Calculated properties

Within r2SCAN+D4, a neutral K vacancy defect (13-fold site) in K2 Na2 S1 Se1 (P4mm) (24-atom supercell) is found to have a total magnetic moment per cell of 1 Bohr magnetons and a largest atomic spin magnetic moment of 0.159 Bohr magnetons. Bi2 Cu1 Y1 (P4/nmm) was studied in GGA-PBEsol, where its lowest optical-branch frequency at the BZ center (negative for an imaginary mode) equals 24.29 cm^-1.